First-principles data

PBEsol run on CaAl₂SiGeO₈ [P3, no. 143] finished: shear modulus (Hill average) = 41.51 GPa, Young's modulus (Hill average) = 109.2 GPa, highest zone-centre vibration of the computed cell = 1112 cm⁻¹, energy of mixing from CaAl2Si2O8 and CaAl2Ge2O8 in the P-3 structure = 4.800 meV/atom, Poisson's ratio (Hill average) = 0.315, longitudinal speed of sound in a polycrystal = 7.026 km/s
optPBE-vdW run on TaMnFeSn [F-43m] finished: shear modulus (Hill average) = 110.8 GPa, Young's modulus (Hill average) = 281.5 GPa, elastic constant C11 = 352.4 GPa, elastic constant C12 = 130.1 GPa, elastic constant C44 = 110.6 GPa